Calculated properties

Compound & Space group & System & Theory & Average volume per atom [Å³/atom] \\
\hline
Ba₂IrO₆ & Fm3̄m & - & HSE06 & 15 \\
Pb₅SnS₃Te₃ & P3m1 & -1.2% uniaxial strain along [0001] & HSE06 & 30 \\